| Crystal | System | Theory | Remark | Mean optical dielectric constant |
|---|---|---|---|---|
| monoclinic Hf0.5Zr0.5O2, space group P21/c, doped with aluminum (18.8% of cation sites) and containing 4.69% compensating oxygen vacancies | zero stress, one Hf13Zr13Al6O61 special quasirandom structure (SQS) | r2SCAN+rVV10 | not checked against measurements | 4.44 |
| Gd,Si-codoped m-ZrO2 (P21/c), 6.25% Gd and 3.12% Si per cation site, compensating V_O on 1.56% of O sites | zero stress, one Zr29Gd2SiO63 special quasirandom structure (SQS) | DFT-LDA | not checked against measurements | 5.14 |
| tetragonal (P42/nmc) HfO2 with Cr on 12.5% of the cation sites and compensating vacancies on 3.12% of the O sites | stress-free, one quasi-random Hf28Cr4O62 cell | DFT (r2SCAN) | not checked against measurements; the tetragonal cell is distorted, and is tetragonal only on average | 4.82 |
| tetragonal (P42/nmc) ZrO2 with La on 3.12% of the cation sites and Cl on 1.56% of the anion sites | stress-free, one quasi-random Zr31LaO63Cl cell | hybrid DFT (HSE06) | not checked against measurements; the tetragonal cell is distorted, and is tetragonal only on average | 4.59 |
| Ce-alloyed polar Pca2₁ ZrO2 with Ce on 25% of cation sites | zero stress, one Zr24Ce8O64 special quasirandom structure (SQS) | DFT (PBEsol) | not checked against measurements; the polar phase is strongly distorted | 6.11 |
| tetragonal-phase ZrO2 with space group P42/nmc | in-plane lattice fixed to the polar phase's (001) plane at 0% biaxial strain, most stable orientation of this phase | DFT-LDA | not checked against measurements | 5.55 |
| HfO2:Ga,Nb (12.5 and 12.5 cat%, respectively) in the monoclinic P21/c phase | zero stress, one Hf24Ga4Nb4O64 special quasirandom structure (SQS) | DFT (r2SCAN) | not checked against measurements | 4.74 |
| Ti-doped tetragonal Hf0.5Zr0.5O2 (P42/nmc) with 6.25% of the cation sites substituted | coherent with the (111) plane of the polar phase at -2% biaxial strain, in its own most stable orientation, one SQS supercell (Hf15Zr15Ti2O64) | r2SCAN+rVV10 | not checked against measurements; the tetragonal cell is distorted, and is tetragonal only on average | 4.89 |
| monoclinic HfO2, space group P21/c, doped with lead (9.38% of cation sites) and containing 4.69% compensating oxygen vacancies | zero stress, one Hf29Pb3O61 special quasirandom structure (SQS) | DFT (r2SCAN) | not checked against measurements | 4.78 |
| polar orthorhombic (Pca21) ZrO2 with Ce on 12.5% of the cation sites, with the dopants filling adjacent cation planes in turn, normal to the polar phase's b axis | stress-free, Zr28Ce4O64 cell | r2SCAN+rVV10 | not checked against measurements | 5.30 |
| Ge-alloyed polar Pca2₁ ZrO2 with Ge on 6.25% of cation sites | zero stress, one Zr30Ge2O64 special quasirandom structure (SQS) | DFT (PBEsol) | not checked against measurements | 5.46 |
| Ba/Mo co-doped tetragonal HfO2 (P42/nmc) with 6.25% Ba and 6.25% Mo on the cation sites | zero stress, one Hf28Ba2Mo2O64 special quasirandom structure (SQS) | DFT (r2SCAN) | not checked against measurements; the tetragonal cell is distorted, and is tetragonal only on average | 4.81 |
| Si-doped tetragonal Hf0.5Zr0.5O2 (P42/nmc) with 6.25% of the cation sites substituted | zero stress, one Hf15Zr15Si2O64 special quasirandom structure (SQS) | DFT (PBEsol) | not checked against measurements; the tetragonal cell is distorted, and is tetragonal only on average; the cell is held, and may deform if free | 5.24 |
| W-doped t-Hf0.5Zr0.5O2 (P42/nmc) with 6.25% of cation sites substituted and 3.12% of cation sites vacant for charge compensation | zero stress, one Zr15Hf14W2O64 special quasirandom structure (SQS) | DFT (PBEsol) | not checked against measurements; the tetragonal cell is distorted, and is tetragonal only on average | 5.37 |
| polar orthorhombic (Pca21) Hf0.5Zr0.5O2 with Ge on 18.8% of the cation sites | stress-free, one quasi-random Hf13Zr13Ge6O64 cell | DFT-LDA | not checked against measurements | 5.21 |
| HfO2:Sc,Ta (12.5 and 12.5 cat%, respectively) in the monoclinic P21/c phase | zero stress, one Hf24Sc4Ta4O64 special quasirandom structure (SQS) | DFT (PBEsol) | not checked against measurements | 5.10 |